Calculated properties

(0001) corundum-type dititanium trioxide surface (R-3c), 7.0 Å thick | PBE | surface energy σ 1.54 J m-2
BSb (F-43m), (110) surface, 9.2 Å film | PBEsol | IP 4.71 eV
Si2CSn (Cm) | r2SCAN | formation energy per atom 0.35 eV/atom
BST 50/50 (I4mm) | PBEsol | mean electronic dielectric constant ε_∞ 5.938 | zero-frequency electronic refractive index (directional average) 2.437 [observed: Ba0.5Sr0.5TiO3 (alloy, Pm-3m): electronic permittivity 5.43 (298 K, square of refractive index, film deposited at 25% OMR, refractive index squared); Ba0.5Sr0.5TiO3 (alloy, perovskite, Pm-3m): refractive index 2.19 (film, at 850 nm, average over 800-900 nm, Swanepoel envelope)]
AlGaF6 (R-3) | PBEsol (remark: doubtful: it includes the strain energy of another functional's geometry) | ΔE_mix vs. R-3c GaF3 and R-3c AlF3 5.426 meV atom⁻¹
(010) TiNb2N3 surface (Cmcm), 7.6 Å thick | r²SCAN+SOC (remark: doubtful: it includes the strain energy of another functional's geometry) | surface energy σ 2.21 J m-2
(10-10) Sc2InGaO6 surface (P-3m1), 11.7 Å thick | HSE06 | calculated band gap 3.40 eV
Li2TaNbO6 (R3), neutral Nb-on-Ta antisite defect (Nb_Ta), calculated in a cell of 40 atoms | HSE06@PBE | calculated widest gap in the density of states around E_F 5.933 eV | calculated energy gap between occupied and unoccupied states 5.933 eV